At the r2SCAN level, diffusion of the Ir vacancy along the Σ5 (310)[001] symmetric tilt grain boundary in CsCl-type IrAl (remark: not checked against measurements) shows a defect segregation energy with respect to bulk IrAl (negative = bound) of 0.75 eV.